Computed values

crystal	symmetry	case	method	remark	result
Ca3SSe2	Immm, orthorhombic	-	r2SCAN	-	average volume per atom 25.2 A^3/atom
Au3RbS2	P-3m1, trigonal	-	r2SCAN	-	calculated energy gap 2.13 eV
GaTi3	I4/mmm, tetragonal	-	r2SCAN	-	phonon-limited in-plane resistivity ρab at 300 K 30.11 μΩ-cm; phonon-limited resistivity along the c axis at 300 K 92.82 μΩ-cm; total EPC strength λ 0.472; average distance an electron travels between collisions at 300 K 3.650 nm
Ta2Ge	I4/mmm, tetragonal	on the lattice of Ta2Sn	HSEsol	-	electronic density of states near the Fermi level (within about 0.2 eV) 0.310 states/eV per atom; average Fermi velocity 7.139 10⁵ m/s
Zr2HfSeS5	Cm, monoclinic	-	LDA	doubtful: it includes the strain energy of another functional's geometry	ΔH_mix relative to HfZr2Se6 (P-31m) and HfZr2S6 (P-31m) 0.665 meV per atom
YLuTaAsO8	I-4m2	-	PBEsol	-	calculated minimum direct band gap 3.969 eV
L21 InPt2Sc	-	-	PBEsol	-	electronic density of states near the Fermi level (within about 0.2 eV) 0.448 states/eV per atom; average Fermi velocity 7.412 10⁵ m/s
In2TeMoO8	Cmmm	-	r2SCAN	-	cell parameter a 6.680 Å; cell length b 6.868 Å; unit cell dimension c 6.430 Å; ρ_calc 6.543 g/cc; average nearest-neighbor distance 1.998 Å
half-Heusler PtYbSb	-	-	PBEsol	-	calculated energy gap 0.00 eV
CuNiTe	F-43m, cubic	-3% biaxial strain in the (001) plane	HISS+SOC	-	minimum optical phonon frequency ω_min at the Γ point (imaginary modes negative) 107.8 cm⁻¹
IrNbMo2	P4_2/mmc, tetragonal	-	r2SCAN+SOC	-	average volume per atom 15.9 A^3/atom
Nb3W2	Fmmm	-	r2SCAN	-	cell parameter a 4.585 Å; cell length b 4.574 Å; unit cell dimension c 16.25 Å; ρ_calc 12.59 g/cc; average nearest-neighbor distance 2.782 Å; average distance from W to its 8 nearest neighbors 2.793 Å
Ba2SrTeO6	R-3	-	HSE06+BSE	-	binding energy Eb of the lowest-energy direct exciton 1.294 eV; refractive index n at 589 nm with electron-hole interaction 1.977
In4Ba3O9	R3, rhombohedral	-	PBEsol	-	formation energy -2.05 eV per atom
InGa2TeSSe	Cm	-	rev-vdW-DF2	doubtful: it includes the strain energy of another functional's geometry	formation energy -0.47 eV per atom
Ni2B	I4/mcm	-	rev-vdW-DF2	-	electronic density of states near the Fermi level (within about 0.2 eV) 0.608 states/eV per atom
ZnBeTe2	I-42d, tetragonal	-	rev-vdW-DF2	doubtful: it includes the strain energy of another functional's geometry	formation energy -0.40 eV per atom
CuNi7	Fm-3m, cubic	-	OFR2	-	net spin moment 0.49 μB/atom
Sn6AuNi5	R-3, rhombohedral	-0.75% biaxial strain in the (0001) plane	r2SCAN	-	cell parameter a 6.913 Å; unit cell dimension c 15.43 Å; ρ_calc 9.381 g/cc; average nearest-neighbor distance 2.557 Å; shortest center-to-vertex distance in the Au coordination polyhedron 2.583 Å; distance from Au to its farthest first-shell neighbor 2.773 Å
Ru3Sc2Hf	P4/mmm, tetragonal	-	MACE-MPA-0 (machine-learned potential)	-	average volume per atom 16.8 A^3/atom
Co2MoTa3	Fmm2, orthorhombic	-	HSE06	-	average volume per atom 14.8 A^3/atom
GaIn4P5	I-4, tetragonal	-4.5% uniaxial strain along [100]	PBEsol	-	average volume per atom 23.9 A^3/atom
lanthanum lutetium oxide	P-6m2, hexagonal	-	LDA	-	electron band mass 0.50 m0
Zn4CdTe5	P3m1, trigonal	+2% biaxial strain in the (0001) plane	PET-OMat-S (machine-learned potential)	-	average volume per atom 31.8 A^3/atom